## Al at the (11-23)[1-100] symmetric tilt grain boundary in hcp Ru, substituting for Ru, 1.21 solute atoms per nm²
LAK + Landauer transport results
remark: the same calculation in r2SCAN missed its lab check on pure metals' clean boundaries; may not be converged
excess specific resistance relative to the clean boundary: -0.011 fΩ m²
resistance-area product: 0.646 fΩ m²
mean reflection coefficient for electrons: 53.0 %
area-normalized Landauer conductance: 0.8215 ×10¹⁵ S/m²

## Ti at the Σ3 (110) twist grain boundary in bcc Mo, substituting for Mo, 2.37 solute atoms per nm²
r2SCAN + Landauer transport results
remark: this method missed its lab check on pure metals' clean boundaries; the solute hardly binds there; the solute's site lies off the boundary plane; may not be converged
excess specific resistance relative to the clean boundary: 0.091 fΩ m²
resistance-area product: 0.851 fΩ m²
mean reflection coefficient for electrons: 49.6 %
area-normalized Landauer conductance: 0.5831 ×10¹⁵ S/m²